Computed values

Y2ZrN3 in P-3m1 by PET-OMAD-S (machine-learned potential) -> incompressibility 201 GPa
Ti$_2$ZrAl$_5$ in I4/mmm by PET-OMAD-S (machine-learned potential) -> incompressibility 104 GPa
WMoSi2C4 in P3m1 by HISS -> incompressibility 261 GPa
Ni$_2$CuAl in P4/mmm by PET-OMAD-S (machine-learned potential) -> incompressibility 172 GPa
LaIr2In2 in I4/mmm by GGA-PBEsol -> incompressibility 115 GPa
Zn3TiRh4 in P4/mmm by PET-OMAD-S (machine-learned potential) -> incompressibility 193 GPa
Ta$_2$Hf$_5$ in I4/mmm by PET-OMAD-S (machine-learned potential) -> incompressibility 99 GPa
Cd2HgZnTe4 in Pm by LDA -> incompressibility 47 GPa
YScSe$_2$ in R3m by PET-MAD-S 1.6 (machine-learned potential) -> incompressibility 82 GPa
ordered Hf$_{0.5}$Ti$_{0.5}$MoN$_2$ in P2/m by PET-MAD-S 1.6 (machine-learned potential) -> incompressibility 272 GPa
ordered Ca$_2$SnTe$_{0.5}$Se$_{2.5}$ in C2/m by GGA-PBEsol (remark: doubtful: it relaxed to a cell whose proportions differ from the given one's by over 8%) -> incompressibility 50 GPa
Ca$_3$MgO in Pm$\bar{3}$m by GGA-PBEsol -> incompressibility 44 GPa